First-principles data

Formula & System & Theory & Remark & Result \\
\hline
hydroxylated rutile-type SnO$_{2}$(110) with 4.7 μ1-OH and 4.7 μ2-OH per nm² & reaction O-H* + MoF6 → O-MoF5* + HF, 1.29 nm² supercell & ωB97M-V//r2SCAN+rVV10 & not checked against measurements; other bonds change too; sensitive to the slab's thickness & ΔE, separated reactants → adsorbed products -1.09 eV; ΔE$_{r}$ for non-interacting reactants going to non-interacting products -0.38 eV; desorption energy E$_{des}$ of the gas-phase product 0.72 eV \\
hydroxylated wurtzite ZnO(0001) (5.6 bridging OH/nm²) & reaction O-[C3H9Si]* + MoO2Cl2 → O-MoOCl2(O[C3H9Si])* at a full inhibitor layer of (dimethylamino)trimethylsilane (bound by SiMe3(NMe2) + H* → SiC3H9* + C2H7N; 2.8 per nm²), less one molecule per cell,, 1.44 nm² supercell & rev-vdW-DF2//r2SCAN+rVV10 & not checked against measurements; other bonds change too; the polar slab has an unscreened field & ΔE, separated reactants → adsorbed products -1.46 eV \\
Cu$_{2}$O(100) bearing 5.6 bridging OH per nm², as a model of copper's native oxide, with the product of MoF$_{6}$ reacting at O-H* to give O-MoF$_{5}$* and HF & reaction MoF5* + H2 → MoHF4* + HF, 1.43 nm² supercell & HSE06-D3(BJ)//r2SCAN+rVV10 & not checked against measurements; its electronic state is in doubt; the precursor's own reaction is doubtful & ΔE, separated reactants → adsorbed products 0.90 eV \\
bare Rh(111) slab & reaction MoO2Cl2 → MoO2Cl* + Cl*, 0.99 nm² supercell & RPBE//r2SCAN+rVV10 & not checked against measurements; its electronic state is in doubt; r2SCAN+rVV10's magnetism here may be an artefact & reaction energy from the separated reactants to the adsorbed products, with the surface annealed -0.95 eV \\
a-HfO$_{2}$ (F coverage: 6.7 nm⁻²) & reaction MoCl5 → MoCl4* + Cl*, 1.19 nm² supercell & optB88-vdW//r2SCAN+rVV10 & not checked against measurements; one patch of a glass that a learned potential made; the slab has a lower form & reaction energy from the separated reactants to the adsorbed products, with the surface annealed -2.02 eV \\
wz-CoO(0001) with 5.7 bridging OH nm⁻², as a model of the native oxide on cobalt & reaction O-[C6H11]* + MoCl5 → O-MoCl4* + [C6H11]Cl* at a full inhibitor layer of 3-hexyne (bound by hexyne + H* → C6H11*; 2.8 per nm²), 1.40 nm² supercell & optB88-vdW//r2SCAN+rVV10 & not checked against measurements; a product has no bond to the surface, and might desorb; a surface atom is drawn up, over an unknown barrier; its electronic state is in doubt; other bonds change too; this method nearly closes the oxide's gap & ΔE, separated reactants → adsorbed products -1.44 eV \\
hexagonal-phase La$_{2}$O$_{3}$(0001) hydroxylated to 10.0 OH groups/nm² & reaction MoF6 → MoF5* + F*, 1.20 nm² supercell & HSE06-D3(BJ)//r2SCAN+rVV10 & not checked against measurements; other bonds change too; the slab has a lower form; the surface has many forms, and lower ones may exist & ΔE, separated reactants → adsorbed products -3.43 eV \\
bare W(110) slab & reaction HfCl4 → HfCl3* + Cl* at a full inhibitor layer of acetone (bound by acetone → C3H5O* + ½ H2; 4.7 per nm²), 1.48 nm² supercell & r2SCAN+rVV10 & not checked against measurements & ΔE, separated reactants → adsorbed products -0.50 eV \\
bare Ru(0001) slab & reaction HfCl4 → HfCl3* + Cl* at a full inhibitor layer of (dimethylamino)dimethyl(3,3,3-trifluoropropyl)silane (bound by SiMe2(C2H4CF3)(NMe2) → SiC7H15NF3* + ½ H2; 1.9 per nm²), less one molecule per cell,, 1.57 nm² supercell & r2SCAN+rVV10 & not checked against measurements; the inhibitors move aside, over an unknown barrier & ΔE, separated reactants → adsorbed products -3.16 eV \\
m-ZrO$_{2}$($\bar{1}$11) hydroxylated with 4.5 bridging OH nm⁻² & reaction O-H* + Ru(EtCp)(dmpd) → O-Ru(dmpd)* + EtCpH (Ru(EtCp)(dmpd) = (2,4-dimethylpentadienyl)(ethylcyclopentadienyl)ruthenium), 1.33 nm² supercell & ωB97M-V//r2SCAN+rVV10 & not checked against measurements & ΔE, separated reactants → adsorbed products 0.45 eV; ΔE$_{r}$ for non-interacting reactants going to non-interacting products 1.95 eV; desorption energy E$_{des}$ of the gas-phase product 1.51 eV \\
bare TiN(100) & reaction CH3O3S* → CH3O2S* + O* at a full inhibitor layer of methanesulfonic acid (bound by MeSO3H → CH3SO3* + ½ H2; 5.6 per nm²), 1.78 nm² cell & RPBE//r2SCAN+rVV10 & r2SCAN+rVV10 missed its lab check on layers' densities and losses; the products may lie far above their lowest places & reaction energy to the adsorbed products 1.48 eV \\
AlN(0001), with NH2 on three in four of the top Al atoms and NH3 on the rest, carrying the product of Ru(PhEt)(Et-chd) → Ru(PhEt)* + Et-chd & reaction Ru(PhEt)* + H2 → RuH(PhEt·H)*, 1.00 nm² supercell & HSE06-D3(BJ)//r2SCAN+rVV10 & not checked against measurements; a structure isn't fully relaxed; the path runs on past a lower product; the polar slab has an unscreened field; the precursor's own reaction is doubtful & ΔE, separated reactants → adsorbed products -0.36 eV \\
(2×1)-reconstructed Si(100) with each dimer capped by one NH$_{2}$ and one H (NH$_{2}$ groups all on the same side of the row) & reaction N-H* + Hf(NEtMe)4 → N-Hf(NEtMe)3* + HNEtMe (Hf(NEtMe)4 = tetrakis(ethylmethylamido)hafnium), 1.18 nm² supercell & r2SCAN+rVV10 & not checked against measurements & ΔE, separated reactants → adsorbed products -1.29 eV; ΔE$_{r}$ for non-interacting reactants going to non-interacting products -0.56 eV; desorption energy E$_{des}$ of the gas-phase product 0.73 eV \\
bare Mo(110) slab & reaction [C3H4F3S]* + MoO2Cl2 → Cl* + [C3H4F3S]MoO2Cl* at a full inhibitor layer of CF3C2H4SH (bound by CF3C2H4SH → C3H4SF3* + ½ H2; 5.9 per nm²), less one molecule per cell,, 1.54 nm² supercell & optB88-vdW//r2SCAN+rVV10 & not checked against measurements; the reference layer relaxed to a lower form & ΔE, separated reactants → adsorbed products -2.49 eV \\
Si0.5Ge0.5(100)-(2×1), with one H on each dimer atom & reaction Si3H8 → SiH(SiH3)2* + H* (opening one of the surface's Si-Ge bonds), 1.22 nm² cell & ωB97M-V//r2SCAN+rVV10 & not checked against measurements; one random arrangement of the alloy & ΔE, separated reactants → adsorbed products -0.57 eV \\
α-cristobalite SiO$_{2}$(101) slab terminated by single silanols at a coverage of 4.9 nm⁻² & reaction Mo(CO)6 → Mo(CO)5* + CO, 1.63 nm² supercell & r2SCAN+rVV10 & not checked against measurements & ΔE, separated reactants → adsorbed products 0.25 eV; ΔE$_{r}$ for non-interacting reactants going to non-interacting products 0.44 eV; desorption energy E$_{des}$ of the gas-phase product 0.19 eV \\